Within DFT-HSE06, a Nb_Hf-Si_Hf pair in monoclinic hafnium(IV) oxide (net spin 1 μB at charge 0 and 2 μB at charge -1, in a metastable form at charge 0) is found to have an acceptor ionization energy (0/1-) of 4.35 eV and a (0/1-) charge transition level below the CBM of 1.37 eV.